{"formula": "intermetallic CoCu2Al4", "sg": "C2/m", "case": "(110) slab, 7.9 Å thick", "xc": "BEEF-vdW", "electronic DOS in a window of about ±0.2 eV centered on the Fermi energy [states/eV per atom]": 0.518}
{"formula": "MnFe3Se4F4", "sg": "P3m1", "xc": "TM", "remark": "doubtful: it includes the strain energy of another functional's geometry", "mixing energy relative to MnSeF and FeSeF in the P3m1 structure [meV/atom]": 14.96}
{"formula": "BiKSeTe", "sg": "R3m", "xc": "HSE06", "remark": "doubtful", "harmonic average of the effective mass of holes over crystal directions [m₀]": 1.602}
{"formula": "intermetallic NbVAu10", "sg": "C2/m", "xc": "HISS", "remark": "not the ground state", "magnetic moment per atom [Bohr magnetons per atom]": 0.05}
{"formula": "YGa5Al", "sg": "P4/mmm", "xc": "LDA", "electronic DOS in a window of about ±0.4 eV centered on the Fermi energy [states/eV per atom]": 0.386}
{"formula": "La2Cu4Ga3Sn", "sg": "P-4m2", "xc": "r²SCAN", "lattice parameter a [Å]": 4.317, "length of lattice vector c [Å]": 10.24}
{"formula": "YSc4GaN6", "sg": "P2/m", "case": "neutral N vacancy (site 4 of 4), 24-atom cell, from the pure elements", "xc": "LAK", "remark": "doubtful: it includes the strain energy of another functional's geometry", "energy of formation [eV]": 4.38}
{"formula": "CuAl7", "sg": "P4/mmm", "xc": "HSE06", "remark": "doubtful", "electronic DOS in a window of about ±0.4 eV centered on the Fermi energy [states/eV per atom]": 0.293}
{"formula": "hafnium zirconium sulfide (Hf4ZrS10)", "sg": "P-3m1", "case": "tantalum-on-hafnium substitution (Ta_Hf) (site 2 of 2), 1/12 substitution", "xc": "r2SCAN+D3(BJ)", "remark": "doubtful: the moment doesn't fit the electron count, so bands are partly filled on this k-mesh", "total magnetic moment per cell [μ_B]": 0.622, "highest spin moment of any atom [μ_B]": 0.239}
{"formula": "intermetallic Ti2MoCr3", "sg": "P4/mmm", "xc": "MACE-MPA-0 (machine-learned potential)", "G_VRH [GPa]": 51.53, "isotropic Young's modulus in the Voigt–Reuss–Hill (VRH) scheme [GPa]": 141.1, "elastic stiffness coefficient c11 [GPa]": 328.4, "elastic stiffness coefficient c12 [GPa]": 123.4, "elastic stiffness coefficient c13 [GPa]": 108.0, "elastic stiffness coefficient c33 [GPa]": 289.9}
{"formula": "4H-Ge", "sg": "P63/mmc", "case": "Ti substituting for Ge (site 2 of 2), 1 in 32", "xc": "HSE06", "energy of substitution [eV]": 1.56}
{"formula": "NbMo2N3", "sg": "P6322", "xc": "PBEsol", "electronic DOS in a window of about ±0.4 eV centered on the Fermi energy [states/eV per atom]": 0.439, "G_VRH [GPa]": 219.7, "isotropic Young's modulus in the Voigt–Reuss–Hill (VRH) scheme [GPa]": 548.7, "highest Γ-point phonon frequency of the simulation cell [cm⁻¹]": 623.6, "polycrystalline Poisson's ratio ν (Hill average)": 0.249, "longitudinal sound velocity vl (polycrystalline) [km/s]": 8.545}